| formula | symmetry | theory | result | experiment |
|---|---|---|---|---|
| Ca₃Au₈Sn | R3m | r2SCAN | absorption cross section per unit volume of a small sphere in water from 400 to 700 nm 23 μm²/μm³; absorption cross section per unit volume of a small sphere in water from 700 to 1350 nm 3.9 μm²/μm³ | - |
| C15H20O3 | P21 | r2SCAN+rVV10 | average C Bader charge 0.19 e; average H Bader charge 0.03 e; average O Bader charge -1.19 e | - |
| Bi₂S₆O₂₁ | P1̄ | r2SCAN+rVV10 | n-type DOS effective mass 3.3 m₀; effective density of states in the conduction band at 300 K 1.5e+20 cm^-3; ΔE to next CB 0.00 eV; effective mass of a hole (m*_h) 31 m₀; m_h* (DOS) 15 m₀; N_v at 300 K 1.4e+21 cm^-3 | - |
| SrLa2Zn6 | P6/mmm | r2SCAN | per-atom electron population of the occupied La(5d) states 2.8; La 5d-band center vs. E_F (occupied states) -1.79 eV; per-atom electron population of the occupied La(4f) states 0.2; La 4f-band center vs. E_F (occupied states) -1.05 eV; per-atom electron population of the occupied Zn(3d) states 10; Zn 3d-band center vs. E_F (occupied states) -7.26 eV | - |
| NiCo₂RhO₆ | R3 | r2SCAN+U | formation energy -1.09 eV per atom | - |
| YbMnGe | P6̄2m | r2SCAN | per-atom electron population of the occupied Yb(5d) states 2.0; Yb 5d-band center vs. E_F (occupied states) -3.34 eV; per-atom electron population of the occupied Yb(4f) states 13.7; Yb 4f-band center vs. E_F (occupied states) -0.46 eV; per-atom electron population of the occupied Mn(3d) states 5.4; Mn 3d-band center vs. E_F (occupied states) -3.42 eV | - |
| Zn4Ni5Te3O18 | C2/c | r2SCAN+U | average QTAIM atomic volume of Zn 9.8 Å^3; average QTAIM atomic volume of Ni 9.0 Å^3; average QTAIM atomic volume of Te 8.6 Å^3; average QTAIM atomic volume of O 12.1 Å^3 | - |
| CsRbNiI₄ | P2₁/m | r2SCAN+U+rVV10 | formation energy -1.11 eV per atom | - |
| LaAuGe | P63mc | r2SCAN | hyperbolic window width 0.00 eV; mean imaginary dielectric constant ε₂ due to interband transitions at wavelengths of 800 to 2500 nm 24 | - |
| Y₃Mg₃Ir₂Ag | P6̄2m | r2SCAN | wavelength of the dip in R(λ) 610 nm; reflectance at the dip 56 % | - |
| CrCmPoO₆ | P3̄1c | r2SCAN | per-atom electron population of the occupied Po(6p) states 1.4; occupied Po 6p band center relative to the valence band maximum -5.92 eV; per-atom electron population of the occupied O(2p) states 4.9; occupied O 2p band center relative to the valence band maximum -3.47 eV | - |
| Y₃Ag₃SnS₈ | R3̄m | r2SCAN | formation energy -1.31 eV per atom | - |
| FrAuPo₂ | P4/mbm | r2SCAN+rVV10 shifted to the HSE06 gap | n_∞ 3.26; high-frequency dielectric constant ε_∞ 10.6; index of refraction n for 589 nm light 3.79; zero-frequency electronic birefringence Δn(0) 1.278; birefringence at 589 nm 2.480; direct-transition absorption onset at α = 1 × 10⁴ cm⁻¹ 1.40 eV | - |
| Y₃Ni₄In₄ | Immm | r2SCAN | hyperbolic window width 0.00 eV; mean imaginary dielectric constant ε₂ due to interband transitions at wavelengths of 800 to 2500 nm 40 | - |
| CaLaMo₂O₈ | I4̄ | HSE06 | computed direct gap E_g^dir 1.40 eV | - |
| KCuZrS₃ | Cmcm | r2SCAN + spin-orbit coupling | spin-splitting energy ΔE (VB) 0.00 meV; valence-band spin-splitting coefficient α 0.00 eV Å; spin splitting of the conduction band 0.00 meV; spin-splitting parameter α of the conduction band 0.00 eV Å | - |
| AlSbTe3 | P21/m | HSE06 | computed direct gap E_g^dir 0.35 eV; computed SOC-corrected band gap 0.19 eV; computed smallest same-k valence-to-conduction gap with SOC 0.29 eV | - |
| CsNa2LiF4 | Cmcm | r2SCAN | volume 14.8 A^3/atom | - |
| Ni₂Al₉ | P2₁/c | r2SCAN | C11 223 GPa; C12 68.3 GPa; C13 47.7 GPa; C22 197 GPa; C23 78.3 GPa; C33 200 GPa | - |
| C₉H₅CrFO₃ | P2₁/c | r2SCAN+rVV10 | formation energy -0.39 eV per atom | - |
| LaRh6Ge3Si | P-6m2 | r2SCAN | real part of the dielectric constant at a wavelength of 633 nm 1.4; ε_2 at 633 nm 24 | - |
| Ba₂FeReO₆ | I4/mmm | r2SCAN | Curie temperature 385 K; mean-field estimate of the ordering temperature 489 K; Curie–Weiss temperature 489 K; magnon energy bandwidth 121 meV | Ba2FeReO6 (cubic double perovskite, Fm-3m): Curie temperature = 315 K (polycrystal, ferrimagnetic transition, magnetization) |
| ZrTiFe | Imma | r2SCAN | volume 16.9 A^3/atom | - |
| TiTaCo₂ | P4/mmm | r2SCAN | optical reflectivity R at 450 nm 50 %; optical reflectivity R at 550 nm 48 %; optical reflectivity R at 633 nm 48 %; optical reflectivity R at 650 nm 48 % | - |
| YPS | P4/nmm | r2SCAN | volume 19.4 A^3/atom | - |
| Mg2Pd2Si | C2/c | r2SCAN | average QTAIM atomic volume of Mg 6.3 Å^3; average QTAIM atomic volume of Pd 25.8 Å^3; average QTAIM atomic volume of Si 19.7 Å^3 | - |
| KAg₂AlF₆ | R3̄ | r2SCAN | average K Bader charge 0.89 e; average Ag Bader charge 0.79 e; average Al Bader charge 2.64 e; average F Bader charge -0.85 e | - |
| Ti₂VRh | P4/mmm | r2SCAN | bulk modulus K 158 GPa | - |
| K₄(H₆TeO₆)(P₄O₁₂)·2H₂O | C2/c | r2SCAN | principal EFG component V_zz at the Te site 5.62 ×10²¹ V/m²; EFG asymmetry parameter η at the Te site 0.75 | - |
| Ti₃BiH | Pm3̄m | r2SCAN | plasma frequency 2.46 eV; Fermi-surface rms average of v_F 2.35 ×10⁵ m/s; ρ_0λ product 20.2 ×10⁻¹⁶ Ω m² | - |
| Sc₅Pd₄Al | P4/mmm | r2SCAN | average QTAIM atomic volume of Sc 11.2 Å^3; average QTAIM atomic volume of Pd 25.2 Å^3; average QTAIM atomic volume of Al 25.3 Å^3 | - |
| TaPd5As | P4/mmm | r2SCAN | bulk modulus K 175 GPa | - |